Simulation summary

Compound & Space group & Case & Theory & Frequency ω at which the normalized cumulative κ$_L$ reaches 50% [cm^-1] & Frequency ω at which the normalized cumulative κ$_L$ reaches 90% [cm^-1] \\
\hline
MnGaSe3 & Cmc21 & at 600 K & r2SCAN+rVV10 & 46 & 95 \\
triclinic SiAsS & P$\bar{1}$ & at 600 kelvin & r2SCAN+rVV10 & 52 & 154 \\
orthorhombic Cu$_2$SiTe$_2$Se & Cmc2$_1$ & at 300 kelvin & DFT (r2SCAN) & 32 & 70 \\
MnV3S8 & P63mc & at 300 K & DFT (r2SCAN) & 50 & 91 \\
orthorhombic SnSrOTe & Pnma & at 300 kelvin & r2SCAN+rVV10 & 30 & 120 \\
monoclinic V$_3$O$_7$ & C2/c & at 600 kelvin & r2SCAN+U & 63 & 403 \\
monoclinic MnCa$_2$N$_3$ & C2/c & at 600 kelvin & DFT (r2SCAN) & 96 & 412 \\
monoclinic Al$_7$BN$_8$ & Cm & at 600 kelvin & DFT (r2SCAN) & 154 & 348 \\